Crystal & Symmetry & Method & r2SCAN band gap before spin-orbit correction [eV] \\
\hline
C12H19Cl3O2 & No. 4 & DFT-r2SCAN & 4.76 \\
GaNa6P3 & No. 2 & DFT-r2SCAN & 1.56 \\
Fr3IF2 & No. 71 & DFT-r2SCAN & 4.29 \\
ZrMg6S8 & No. 225 & DFT-r2SCAN & 2.40 \\
K2Pd3Te4 & Fmmm & DFT-r2SCAN & 0.25 \\
ordered Rb0.5K0.5InO & No. 8 & DFT-r2SCAN & 0.83 \\
C16H20N10O8Zn & No. 2 & DFT-r2SCAN & 3.56 \\
RbAgO & I4/mmm & DFT-r2SCAN & 1.85 \\
orthorhombic scandium molybdate & - & DFT-r2SCAN & 4.05 \\
Sr3CrN4 & Pbca & DFT-r2SCAN & 1.85 \\
silver phosphate & No. 121 & DFT-r2SCAN & 0.45 \\
PdCoCuO4 & No. 74 & DFT-r2SCAN & 0.46 \\
ordered Rb1.5Li0.5CdH4 & No. 164 & DFT-r2SCAN & 4.17 \\
V2SnSrO8 & No. 15 & DFT-r2SCAN & 3.68 \\
CeNaCsO3 & No. 11 & DFT-r2SCAN & 2.51 \\
SnMgLi2S4 & No. 82 & DFT-r2SCAN & 3.01 \\